DFT results

hexagonal ZrMoS₄ in P6̄m2, hexagonal was studied in DFT (LDA), where its density of states within about 0.4 eV of the Fermi energy equals 0.190 states/eV per atom. A neutral Ru vacancy in RuNi in R-3m (32-atom cell) was studied in LDA (VWN), where its density of states within about 0.4 eV of the Fermi energy equals 1.496 states/eV per atom. A V_{Sn}⁰ center in rock-salt SnAs (calculated in a cell of 32 atoms) was studied in PBE+D3(BJ), where its density of states within about 0.4 eV of the Fermi energy equals 0.412 states/eV per atom. A V_{Zr}⁰ center (site 3 of 4) in monoclinic HfZr₄C₂N₃ in Cm, monoclinic (calculated in a cell of 30 atoms) was studied in DFT-PBE, where its density of states within about 0.4 eV of the Fermi energy equals 0.214 states/eV per atom. monoclinic Hf₅ZrN₆ in C2/m, monoclinic was studied in DFT-r2SCAN, where its density of states within about 0.4 eV of the Fermi energy equals 0.291 states/eV per atom. A Hf_{Ti}⁰ center in rhombohedral HfTiC₂ in R3̄m, rhombohedral (calculated in a cell of 28 atoms) was studied in DFT-PBEsol, where its density of states within about 0.4 eV of the Fermi energy equals 0.160 states/eV per atom. Within DFT-PBEsol, cubic CoAu₃ in Pm3̄m, cubic (remark: not the ground state) is found to have a density of states within about 0.4 eV of the Fermi energy of 1.238 states/eV per atom, a DOS spin polarization near E_F of -77.19 % and a max. atomic spin moment m_s of 1.843 μ_B. Within PBE+D4, a neutral Cu vacancy in Sr2CuO2Br2 in I4/mmm (35-atom cell) is found to have a density of states within about 0.4 eV of the Fermi energy of 0.145 states/eV per atom. Within DFT (LDA), a neutral Se vacancy in hexagonal NiSe in P63/mmc (32-atom cell) is found to have a density of states within about 0.4 eV of the Fermi energy of 0.751 states/eV per atom. monoclinic Zr₅Al₂C₃ in C2/m, monoclinic was studied in DFT-PBEsol, where its density of states within about 0.4 eV of the Fermi energy equals 0.360 states/eV per atom. An Au_{Ni} center in orthorhombic FeCoPdNi in Pmmm, orthorhombic (25% Au-doped) was studied in DFT-PBEsol, where its density of states within about 0.4 eV of the Fermi energy equals 0.807 states/eV per atom, its DOS spin polarization near E_F equals -60.24 %, its total spin magnetic moment of the cell equals 21.99 μ_B and its max. atomic spin moment m_s equals 2.911 μ_B. Within DFT-PBEsol, an Au_{P}⁰ center in trigonal Li₂AuP in P3̄m1, trigonal (+1.2% biaxial strain in the (0001) plane of the ordered structure, 72-atom supercell) is found to have a density of states within about 0.4 eV of the Fermi energy of 0.122 states/eV per atom. A Si_{Al}⁰ center in trigonal SrAl₂Si₂ in P3̄m1, trigonal (calculated in a cell of 30 atoms) was studied in DFT-r2SCAN, where its density of states within about 0.4 eV of the Fermi energy equals 0.133 states/eV per atom. Within PBE+D3(BJ), a P_{C} center (site 5 of 7) in trigonal Sn₂Si₆C₇Ge in P3m1, trigonal (14.3% P-doped) (remark: doubtful) is found to have a density of states within about 0.4 eV of the Fermi energy of 0.204 states/eV per atom. trigonal PtAs₂ in P3̄m1, trigonal was studied in PBE+D3(BJ), where its density of states within about 0.4 eV of the Fermi energy equals 0.430 states/eV per atom. A Ge_{B} center (next to 2 P and 2 Sb) in orthorhombic AlB₃P₂Sb₂ in Cmm2, orthorhombic (1-in-12 replacement) was studied in DFT-r2SCAN, where its density of states within about 0.4 eV of the Fermi energy equals 0.098 states/eV per atom. Within DFT-PBEsol, Ti4Ru5Ni in P4/mmm is found to have a density of states within about 0.4 eV of the Fermi energy of 0.757 states/eV per atom, a DOS spin polarization near E_F of -13.26 % and a max. atomic spin moment m_s of 0.602 μ_B. Within WC, a neutral O interstitial in NaBi in P4/mmm (32-atom cell) is found to have a density of states within about 0.4 eV of the Fermi energy of 0.382 states/eV per atom. Within rev-vdW-DF2, a V_{Ir}⁰ center in tetragonal Ir₂Pd in I4/mmm, tetragonal (calculated in a cell of 27 atoms) is found to have a density of states within about 0.4 eV of the Fermi energy of 1.215 states/eV per atom. monoclinic Pt₂GeSi in Pm, monoclinic was studied in DFT-PBEsol, where its density of states within about 0.4 eV of the Fermi energy equals 0.258 states/eV per atom. monoclinic Ta₃Ti₂C₅ in C2/m, monoclinic was studied in DFT-PBE, where its density of states within about 0.4 eV of the Fermi energy equals 0.298 states/eV per atom. A V_{Sn}⁰ center in rhombohedral SnGe₃ in R3m, rhombohedral (calculated in a cell of 28 atoms) was studied in TPSS, where its density of states within about 0.4 eV of the Fermi energy equals 0.251 states/eV per atom. hexagonal Be₅Hf in P6/mmm, hexagonal was studied in DFT-PBE, where its density of states within about 0.4 eV of the Fermi energy equals 0.230 states/eV per atom. Within PW91, orthorhombic WGeSi in Amm2, orthorhombic is found to have a density of states within about 0.4 eV of the Fermi energy of 0.198 states/eV per atom.